Computed values

## KCa4(BO3)3 in Ama2, F_O defect, site 4b at 0.25 0.03 0.59
r2SCAN with HSE06 band edges results
(+1/−1) level relative to the valence band maximum: 5.06 eV
(+1/−1) level's depth below the conduction band minimum: 1.42 eV

## zincblende ZnS in F-43m, Fe_Zn defect
r2SCAN with HSE06 band edges results
(+1/0) level relative to the valence band maximum: 1.09 eV
(+1/0) level's depth below the conduction band minimum: 2.29 eV
(0/−1) level relative to the valence band maximum: 2.88 eV
(0/−1) level's depth below the conduction band minimum: 0.49 eV
observed: ZnS (phase not stated): defect level above the valence band = 1.75 eV (for Fe, single donor (0/+))

## Mg2Ge3O8 in C2/m, O_i defect
r2SCAN with HSE06 band edges results
(+2/0) level relative to the valence band maximum: 1.12 eV
(+2/0) level's depth below the conduction band minimum: 4.19 eV
(0/−1) level relative to the valence band maximum: 4.01 eV
(0/−1) level's depth below the conduction band minimum: 1.30 eV
(−1/−2) level relative to the valence band maximum: 4.69 eV
(−1/−2) level's depth below the conduction band minimum: 0.62 eV

## CdI2-type NiO2, Li_i defect
r2SCAN+rVV10 with HSE06 band edges results
(+1/0) level relative to the valence band maximum: 2.40 eV
(+1/0) level's depth below the conduction band minimum: 0.09 eV

## CsOH in Pnma, C_O defect
HSE06 results
remark: further charges may be stable
(0/−1) level relative to the valence band maximum: 4.19 eV
(0/−1) level's depth below the conduction band minimum: 1.24 eV

## h-BN, (Be_B–Al_B) defect complex
PBE0 results
(+1/0) level relative to the valence band maximum: 0.42 eV
(0/−1) level relative to the valence band maximum: 1.60 eV

## CsAs2Se3 in Pnma, I on Se's site, site 4c at 0.09 0.25 0.59
DD-RSH-CAM results
(+1/0) level relative to the valence band maximum: 1.52 eV
(+1/0) level's depth below the conduction band minimum: 0.83 eV
(0/−1) level relative to the valence band maximum: 1.58 eV
(0/−1) level's depth below the conduction band minimum: 0.77 eV

## CaMg3SiN4 in I41/a, V_N defect, site 16f at 0.1 0.42 0.45
DD-RSH-CAM results
remark: further charges may be stable
(0/−1) level relative to the valence band maximum: 4.19 eV
(0/−1) level's depth below the conduction band minimum: 0.16 eV